compound & space group & theory & result \\
\hline
B4Mo3TiV2 & Amm2, orthorhombic & DFT (r2SCAN) & density 7.41 g/cm³; energy above competing phases 2 meV/atom; cohesive energy 6.28 eV/atom; states at Fermi level 0.29 per eV per atom \\
PZr2 & P-62m, hexagonal & DFT (r2SCAN) & density 6.34 g/cm³; energy above competing phases 52 meV/atom; cohesive energy 6.07 eV/atom; states at Fermi level 0.61 per eV per atom \\
CrMgO4 & Cmcm, orthorhombic & DFT (r2SCAN) & density 3.22 g/cm³; energy above competing phases -82 meV/atom; cohesive energy 5.04 eV/atom \\
O9Ra3Ru2 & R-3c, rhombohedral & DFT (r2SCAN) & density 7.94 g/cm³; energy above competing phases -35 meV/atom; cohesive energy 5.02 eV/atom \\
AgSb4Te7 & P-3m1 & HSE06+D3 & density 7.16 g/cm³; energy above competing phases 6 meV/atom \\
Hf5NSb3 & P63/mcm, hexagonal & DFT (r2SCAN) & density 12.36 g/cm³; energy above competing phases 79 meV/atom; cohesive energy 5.72 eV/atom; states at Fermi level 0.58 per eV per atom \\
half-Heusler FeSbTi & - & vdW-DF-cx & density 7.34 g/cm³; energy above competing phases 72 meV/atom; states at Fermi level 1.13 per eV per atom \\
SrV2O5 & Pmmn & r2SCAN+U & density 4.19 g/cm³; energy above competing phases -1 meV/atom \\
KLiS & P4/nmm & r2SCAN+rVV10 & density 2.04 g/cm³; energy above competing phases -51 meV/atom; cohesive energy 3.32 eV/atom \\
CaFe2O4-type CaGa2O4 & - & r2SCAN+rVV10 & density 5.68 g/cm³; energy above competing phases -22 meV/atom; cohesive energy 5.34 eV/atom \\
LiOsGe4 & I4/mcm & DFT (r2SCAN) & density 8.49 g/cm³; energy above competing phases 12 meV/atom; cohesive energy 4.32 eV/atom; states at Fermi level 0.30 per eV per atom \\
Ge2O7Sc2 & P21/c, monoclinic & DFT (r2SCAN) & density 4.26 g/cm³; energy above competing phases 20 meV/atom; cohesive energy 6.00 eV/atom \\
S2ScY & R-3m, rhombohedral & DFT (r2SCAN) & density 4.24 g/cm³; energy above competing phases 21 meV/atom; cohesive energy 5.69 eV/atom; states at Fermi level 0.49 per eV per atom \\
MgPd2Si & Cmcm, orthorhombic & DFT (r2SCAN) & density 7.21 g/cm³; energy above competing phases -4 meV/atom; cohesive energy 4.33 eV/atom; states at Fermi level 0.28 per eV per atom \\
O6Si2Zr & C2/c, monoclinic & DFT (r2SCAN) & density 3.50 g/cm³; energy above competing phases 58 meV/atom; cohesive energy 6.79 eV/atom \\
KTbTe3Zn & Cmcm, orthorhombic & r2SCAN+rVV10 & density 5.51 g/cm³; energy above competing phases 15 meV/atom \\